Calculated properties

LaO3Rh (R-3c); HSEsol; calculated energy gap 2.21 eV; vs measured: LaO3Rh (Pnma): band gap = 1.6 eV
SnGeO2 (P4/nmm); vdW-DF-cx; calculated energy gap 1.03 eV
Bi3SeTe2 (P3m1), -4.5% uniaxial strain along [1-100], other dimensions held; PBE+D3(BJ); calculated energy gap 0.00 eV
BaCuTeF (P4/nmm); LDA; calculated energy gap 0.78 eV; vs measured: band gap = 2.3 eV (P4/nmm, 298 K, bulk)
C3Si (P3m1); HSE06@PBE; calculated energy gap 2.06 eV
Al2Ga2P2AsSb (Cm), -1% biaxial strain in the (100) plane; HSE06@PBE; calculated energy gap 1.26 eV
ordered Ge0.25Si0.75O2 (C2); PBE; calculated energy gap 4.85 eV
NNaSn (P63mc); PBEsol; calculated energy gap 1.05 eV